Simulation summary

According to HSE06, Sb_N in GaN (charge +2, spin 1, about C1 symmetry, nucleus: Ga with 3 N at 1.89 to 1.92 Å and 1 Sb at 2.47 Å, 2.47 Å from the atom with the most spin) (remark: the ground state is unsure; the isotropic part lacks core polarization) has a smallest-magnitude principal value of the ⁶⁹Ga hyperfine tensor of -19.1 MHz, an intermediate-magnitude principal value of the ⁶⁹Ga hyperfine tensor of -56.2 MHz and a gallium-69 hyperfine parameter along the principal axis of strongest coupling of -56.4 MHz.
According to HSE06, interstitial F next to interstitial H in InGaZnO4 (P2/m) (Ga and Zn ordered in rows, charge +1, spin 1/2, about C1 symmetry, nucleus: Ga with 5 O at 1.88 to 2.07 Å, 1.91 Å from the atom with the most spin) (remark: a lower, rearranged state exists; the isotropic part lacks core polarization) has a smallest-magnitude principal value of the ⁶⁹Ga hyperfine tensor of -96.1 MHz, an intermediate-magnitude principal value of the ⁶⁹Ga hyperfine tensor of -97.7 MHz and a gallium-69 hyperfine parameter along the principal axis of strongest coupling of -105 MHz.
At the HSE06 level, N_O in β-Ga2O3 (charge 0, spin 1/2, on the O site with 3 Ga at a mean 1.87 Å, about Cs symmetry, nucleus: Ga with 6 O at 1.94 to 2.09 Å, 3.47 Å from the atom with the most spin) (remark: the isotropic part lacks core polarization) shows a smallest-magnitude principal value of the ⁶⁹Ga hyperfine tensor of -4.08 MHz, an intermediate-magnitude principal value of the ⁶⁹Ga hyperfine tensor of -5.19 MHz and a gallium-69 hyperfine parameter along the principal axis of strongest coupling of -5.19 MHz.